Formula  Space group  Case  Method  Mean outward shift of the defect site's first shell of neighbours [Å]  Largest shift of a host atom [Å]
Ga4Sb3P  P-43m  neutral Ga vacancy, 32-atom cell  PBE  -0.261  0.352
ZrPtSSe3  P3m1  neutral Zr vacancy, 24-atom cell  rev-vdW-DF2  -0.028  0.076
VTa₃O₁₀  P4̄  neutral Va_Ta (6-fold site), 28-atom host supercell  PBEsol  0.380  1.018
Cd₃S₂Se  P31m  neutral Va_S (site 2 of 2), 36-atom host supercell  PBEsol  -0.243  0.627
HfZrSi2O8  I-4m2  neutral O vacancy (site 2 of 2), 36-atom cell  PBE  -0.210  0.216
ZnPt₆Li  P4/mmm  neutral Va_Pt (next to 2 Li, 8 Pt and 2 Zn), 32-atom host supercell  PBEsol  -0.041  0.090
GeSi2N4  P21/m  neutral N vacancy (site 2 of 4), 28-atom cell  LDA  -0.113  0.338
PtSnSe₄  P3̄m1  neutral Sn_Se (next to 3 Pt), 24-atom host supercell  r2SCAN+D3(BJ)  -0.001  0.201
In₄Ba  I4/mmm  neutral Va_Ba, 25-atom host supercell  PBEsol  -0.020  0.218
PbAg  Pm3̄m  neutral Va_Ag, 32-atom host supercell  PBE  -0.038  0.038
ordered CdS₀.₅Se₀.₅  P4̄m2  neutral S_Se, 32-atom supercell at +1.5% (001) epitaxial strain  PBEsol  -0.086  0.086
ScAl3O6  R3  neutral Al vacancy (site 1 of 3), 40-atom cell  PBEsol  0.187  0.390
ordered GaTe₀.₅S₀.₅  P6̄m2  neutral Te_S, +1.5% biaxial epitaxial strain on (0001) (ordered-phase indexing), 32-atom simulation cell  PBE+D3(BJ)  0.114  0.116
ordered Hf₀.₂₅Ti₀.₇₅O₂  Cm  neutral Va_O (site 4 of 8), 36-atom host supercell  PBEsol  -0.033  0.134
SnMgO₂  Pm  neutral Va_O (site 4 of 6), 24-atom host supercell  r2SCAN+D3(BJ)  0.014  0.046
ordered Mg₀.₇₅Cd₀.₂₅Cu₂  P4̄m2  neutral Cu_Mg (next to 12 Cu and 4 Mg), 24-atom host supercell  r2SCAN  -0.036  0.114
ferroelectric lithium tantalate  -  neutral Li_Ta, 40-atom host supercell  PBEsol  0.099  0.255
ScVS2Se2  P3m1  neutral S-on-Se antisite (next to 3 Sc), 24-atom cell  PBE+D3(BJ)  -0.035  0.040
MoW₃Se₇Te  Cm  neutral Mo_Se (site 3 of 7), 24-atom host supercell  rVV10  -0.098  0.112
NbTaVC₃  P3m1  neutral antisite vanadium on the Nb sublattice, 24-atom host supercell  LDA  -0.050  0.110
Zr₄CN₃  Pm3̄m  neutral Va_C, 32-atom host supercell  PBEsol  0.073  0.073
BaS2  C2/c  neutral Ba vacancy, 24-atom cell  PBE  0.052  0.157
WSSe  P6̄m2  neutral Va_Se, 24-atom host supercell  rev-vdW-DF2  -0.081  0.102
Sn7Si  P-43m  neutral Sn-on-Si antisite, 32-atom cell  PBE  0.190  0.190
ordered Ge₀.₉Si₀.₁  R3m  neutral Va_Ge (site 5 of 9), 40-atom host supercell  PBEsol  -0.402  0.688
Ta₂AgLiO₆  R3  neutral Va_Ag, 40-atom host supercell  PBEsol  -0.015  0.142
Ti₄H₅  P4̄2m  neutral Va_H (site 1 of 3), 36-atom host supercell  PBE  -0.043  0.084
ordered Bi₂S₁.₅Te₁.₅  Cm  neutral Bi_Te (site 1 of 3), 30-atom host supercell  PBE+D3(BJ)  -0.060  0.118
Nb2W3  I4/mmm  neutral W vacancy (next to 4 Nb and 4 W), 25-atom cell  r2SCAN  -0.052  0.076
galena (lead sulfide)  Fm3̄m  neutral S_Pb, 32-atom host supercell  PBE  0.034  0.291
NbTiO₄  Pmma  neutral Ti_Nb, 24-atom host supercell  r2SCAN  -0.019  0.068
CoCuAl2  P4/mmm  neutral Al-on-Cu antisite, 32-atom cell  PBE  0.017  0.110